bcc-Ta(110)/fcc-Cu(111) heterostructure, lower crystal first, 10:14 ratio of surface cells, max. strain 1.6%, 9° between close-packed directions of adjacent crystals by r2SCAN meta-GGA (remark: an idealized interface) → net charge per unit area of the bottom Ta from Bader analysis 3.9 e/nm², upper copper net Bader charge per unit area -3.9 e/nm²
(110)/(110) interface of body-centered cubic tantalum and CsCl-type NiAl, listed from the bottom up, matched at 6:4 surface cells, each crystal's close-packed rows turned from the last one's by 16° by r2SCAN meta-GGA (remark: an idealized interface) → net charge per unit area of the bottom Ta from Bader analysis 2.1 e/nm², Bader-partitioned net charge per unit area of the upper NiAl -2.1 e/nm²
bcc Ta(110) / MnP-type NiSi(010) junction, lower crystal first, 11:3 ratio of surface cells, max. strain 0.8%, 7° between close-packed directions of adjacent crystals by r2SCAN meta-GGA (remark: an idealized interface; a lower structure may exist) → net charge per unit area of the bottom Ta from Bader analysis 5.4 e/nm², Bader-partitioned net charge per unit area of the upper NiSi -5.4 e/nm²
bcc Ta(110) / bcc Mo(110) junction, lowest layer listed first, strain within 2.4%, close-packed rows parallel by r2SCAN meta-GGA (remark: an idealized interface) → net charge per unit area of the bottom Ta from Bader analysis 2.3 e/nm², upper molybdenum net Bader charge per unit area -2.3 e/nm²